First-principles data

When the (100) surface plane of Zn2MgSrF8 (Cmmm, #65) (10.1 Å thick film) is calculated with r2SCAN, the electron affinity is 4.26 eV.
We ran HSE06 on the (11-20) surface plane of Ga4NP2Sb (P3m1, #156) (9.5 Å thick film) and found that its electron affinity is 3.61 eV.
When a neutral vanadium monovacancy (v_V) (site 2 of 2) in MoNbV2Te8 (Pmm2, #25) (cell size N_atoms = 24) is calculated with r²SCAN+rVV10, the mean outward shift of the defect site's first shell of neighbours is 0.006 Å and the largest shift of a host atom is 0.098 Å.
We ran r2SCAN on a neutral antimony monovacancy (V_Sb) in Ba3Na3AsSb2 (P-62m, #189) (vs. pure elements, 27 atoms/cell) and found that its defect formation energy is 4.24 eV.